Sr3Ge4O12 (Im-3m), start: PBEsol by G0W0 from PBEsol => quasiparticle weight Z at the Fermi level by G0W0 from PBEsol 0.488, narrowing of the bands at the Fermi level by G0W0 from PBEsol 9 %, occupied bandwidth by G0W0 from PBEsol 11.83 eV
trigonal RbHfSe2 (P-3m1), start: PBEsol by G0W0 from PBEsol => quasiparticle weight Z at the Fermi level by G0W0 from PBEsol 0.649, narrowing of the bands at the Fermi level by G0W0 from PBEsol -2 %, occupied bandwidth by G0W0 from PBEsol 0.84 eV
Li2LaTa2O7 (I4/mmm), start: PBEsol by G0W0 from PBEsol => quasiparticle weight Z at the Fermi level by G0W0 from PBEsol 0.548, narrowing of the bands at the Fermi level by G0W0 from PBEsol -84 %, occupied bandwidth by G0W0 from PBEsol 1.75 eV
orthorhombic Bi2O2(BO3) (Cmc2_1), start: PBEsol by G0W0 from PBEsol => quasiparticle weight Z at the Fermi level by G0W0 from PBEsol 0.569, narrowing of the bands at the Fermi level by G0W0 from PBEsol -6 %, occupied bandwidth by G0W0 from PBEsol 7.01 eV